Calculated properties

transition-state theory on RPBE//r²SCAN+rVV10 run on amorphous SiO2 with 4.1 Si-CH3 per nm², etch step (*O)3Si(CH3) + HF(g) + H2O(g) → (*O)3SiF + CH4(g) + H2O(g) (HF replacing CH3, with H2O as the proton's relay), at a site where one Si atom starts bonded to O at 1.62, O at 1.64, O at 1.67, C at 1.85 Å, 1.45 nm² cell (remark: r2SCAN+rVV10 missed its lab check on barriers; a lower path may exist; may include the release of crowding strain; one patch of a glass that a learned potential made; one site of one small amorphous model) finished: log10 of the kinetic constant in s⁻¹ for the adsorbed molecule passing over the barrier at 25 °C = -29.0, log10 of the kinetic constant in s⁻¹ for the adsorbed molecule passing over the barrier at 250 °C = -11.9, log10 of the kinetic constant in s⁻¹ for the adsorbed molecule passing over the barrier at 600 °C = -2.9
transition-state theory on r²SCAN+rVV10 run on Si(111) slab whose topmost Si atoms each carry one H, reaction Si-H* + GaMe3 → Si-GaMe2* + CH4 (ligand exchange on a hydrogen-ended surface), 1.15 nm² cell (remark: not checked against measurements) finished: base-10 log of the elementary-step rate constant, in s⁻¹, from the adsorbed initial state at 300 °C = 1.9, base-10 log of the elementary-step rate constant, in s⁻¹, from the adsorbed initial state at 400 °C = 3.4
transition-state theory on rev-vdW-DF2//r²SCAN+rVV10 run on Si(001)-(2×1):H, reaction GaCl3(g) + H* → GaCl2* + HCl(g) (exchange with a surface group; the two bonds swap partners) at a surface Ge atom next to Si, 2.36 nm² cell (remark: not checked against measurements) finished: log10[k(800 °C)/s⁻¹], starting from the adsorbed state = 8.6, log10[k(1000 °C)/s⁻¹], starting from the adsorbed state = 9.4